r2SCAN+rVV10 run on Pd₂KH₄ (I4/mmm) finished: spin polarization of the current (negative for minority spin) = 0.0 %, rms Fermi velocity = 7.42 10⁵ m/s, ωp,min over all directions = 0.51 eV, bulk resistivity times mean free path, ρ0λ = 19.9 10⁻¹⁶ Ω m², best-axis ρλ product = 13.4 10⁻¹⁶ Ω m², ρλ figure of merit along the least favorable axis = 846.0 10⁻¹⁶ Ω m²
r2SCAN+rVV10 run on BaSi₅ (Imma) finished: spin polarization of the current (negative for minority spin) = 0.0 %, rms Fermi velocity = 8.29 10⁵ m/s, ωp,min over all directions = 1.92 eV, bulk resistivity times mean free path, ρ0λ = 21.9 10⁻¹⁶ Ω m², best-axis ρλ product = 9.1 10⁻¹⁶ Ω m², ρλ figure of merit along the least favorable axis = 80.0 10⁻¹⁶ Ω m²
r2SCAN run on Nb₅Sb₄ (I4/m) finished: spin polarization of the current (negative for minority spin) = 0.0 %, ωp,min over all directions = 2.53 eV, intraband plasma frequency maximised over crystal directions = 2.98 eV, bulk resistivity times mean free path, ρ0λ = 25.5 10⁻¹⁶ Ω m², best-axis ρλ product = 20.1 10⁻¹⁶ Ω m², ρλ figure of merit along the least favorable axis = 29.4 10⁻¹⁶ Ω m²
r2SCAN run on Ru₂Y₄Te₃ (C2/m) finished: spin polarization of the current (negative for minority spin) = 0.0 %, ωp,min over all directions = 1.06 eV, intraband plasma frequency maximised over crystal directions = 3.61 eV, bulk resistivity times mean free path, ρ0λ = 27.6 10⁻¹⁶ Ω m², best-axis ρλ product = 17.7 10⁻¹⁶ Ω m², ρλ figure of merit along the least favorable axis = 156.5 10⁻¹⁶ Ω m²
r2SCAN run on YIr2 (P63/mmc) finished: spin polarization of the current (negative for minority spin) = 0.0 %, ωp,min over all directions = 1.46 eV, intraband plasma frequency maximised over crystal directions = 2.20 eV, bulk resistivity times mean free path, ρ0λ = 55.4 10⁻¹⁶ Ω m², best-axis ρλ product = 37.7 10⁻¹⁶ Ω m², ρλ figure of merit along the least favorable axis = 72.5 10⁻¹⁶ Ω m²
r2SCAN run on AuCuMn₃ (P4/nmm) finished: spin polarization of the current (negative for minority spin) = 0.0 %, ωp,min over all directions = 1.28 eV, intraband plasma frequency maximised over crystal directions = 5.07 eV, bulk resistivity times mean free path, ρ0λ = 17.1 10⁻¹⁶ Ω m², best-axis ρλ product = 11.8 10⁻¹⁶ Ω m², ρλ figure of merit along the least favorable axis = 165.2 10⁻¹⁶ Ω m²
r2SCAN+rVV10 run on AlB2-type Ga₂Ba finished: spin polarization of the current (negative for minority spin) = 0.0 %, rms Fermi velocity = 3.81 10⁵ m/s, ωp,min over all directions = 1.78 eV, bulk resistivity times mean free path, ρ0λ = 25.4 10⁻¹⁶ Ω m², best-axis ρλ product = 19.6 10⁻¹⁶ Ω m², ρλ figure of merit along the least favorable axis = 62.3 10⁻¹⁶ Ω m²
r2SCAN+rVV10 run on Zr₃Sb (I-42m) finished: spin polarization of the current (negative for minority spin) = 0.0 %, rms Fermi velocity = 1.73 10⁵ m/s, ωp,min over all directions = 1.33 eV, bulk resistivity times mean free path, ρ0λ = 37.7 10⁻¹⁶ Ω m², best-axis ρλ product = 23.3 10⁻¹⁶ Ω m², ρλ figure of merit along the least favorable axis = 54.5 10⁻¹⁶ Ω m²
r2SCAN run on Au₂Sr₃Te₂ (R-3m) finished: spin polarization of the current (negative for minority spin) = 0.0 %, ωp,min over all directions = 0.02 eV, intraband plasma frequency maximised over crystal directions = 2.42 eV, bulk resistivity times mean free path, ρ0λ = 111.1 10⁻¹⁶ Ω m², best-axis ρλ product = 74.0 10⁻¹⁶ Ω m², Fermi velocity = 8.65 10⁵ m/s
r2SCAN+rVV10 run on Ta₃Te₂ (Cmme) finished: spin polarization of the current (negative for minority spin) = 0.0 %, rms Fermi velocity = 2.61 10⁵ m/s, ωp,min over all directions = 0.50 eV, bulk resistivity times mean free path, ρ0λ = 104.8 10⁻¹⁶ Ω m², best-axis ρλ product = 42.9 10⁻¹⁶ Ω m², ρλ figure of merit along the least favorable axis = 464.3 10⁻¹⁶ Ω m²
r2SCAN+rVV10 run on PdBi2 (I4/mmm) finished: spin polarization of the current (negative for minority spin) = 0.0 %, rms Fermi velocity = 9.76 10⁵ m/s, ωp,min over all directions = 5.67 eV, bulk resistivity times mean free path, ρ0λ = 12.2 10⁻¹⁶ Ω m², best-axis ρλ product = 11.3 10⁻¹⁶ Ω m², ρλ figure of merit along the least favorable axis = 14.3 10⁻¹⁶ Ω m²
r2SCAN run on CaSiH (Cmcm) finished: spin polarization of the current (negative for minority spin) = 0.0 %
r2SCAN run on AlNbTa₆ (I2₁2₁2₁) finished: spin polarization of the current (negative for minority spin) = 0.0 %, ωp,min over all directions = 2.42 eV, intraband plasma frequency maximised over crystal directions = 2.59 eV, bulk resistivity times mean free path, ρ0λ = 18.0 10⁻¹⁶ Ω m², best-axis ρλ product = 17.0 10⁻¹⁶ Ω m², ρλ figure of merit along the least favorable axis = 19.1 10⁻¹⁶ Ω m²
r2SCAN run on ε-TiO finished: spin polarization of the current (negative for minority spin) = 0.0 %, ωp,min over all directions = 1.90 eV, intraband plasma frequency maximised over crystal directions = 1.97 eV, bulk resistivity times mean free path, ρ0λ = 54.1 10⁻¹⁶ Ω m², best-axis ρλ product = 52.9 10⁻¹⁶ Ω m², ρλ figure of merit along the least favorable axis = 56.8 10⁻¹⁶ Ω m²
r2SCAN+rVV10 run on In₇CaN₂ (P-3m1) finished: spin polarization of the current (negative for minority spin) = 0.0 %, rms Fermi velocity = 7.44 10⁵ m/s, ωp,min over all directions = 1.45 eV, bulk resistivity times mean free path, ρ0λ = 22.2 10⁻¹⁶ Ω m², best-axis ρλ product = 15.6 10⁻¹⁶ Ω m², ρλ figure of merit along the least favorable axis = 147.7 10⁻¹⁶ Ω m²
r2SCAN run on Ru₃Sc₃SiAs₂ (P-62m) finished: spin polarization of the current (negative for minority spin) = 0.0 %